HISS run on O interstitial near the amorphous Al₂O₃/amorphous InGa₃Zn₂O₈ interface, 0.8 Å into the amorphous InGa3Zn2O8 from interface 1, bonded to 1 O + 1 Zn at charge +1, bonded to 1 Al + 1 Ga + 1 Zn at charge -2 (remark: one site in one model; the same calculation in HSE06 missed its lab check) finished: (+1/0) charge transition level above the VBM of amorphous InGa₃Zn₂O₈ = 2.34 eV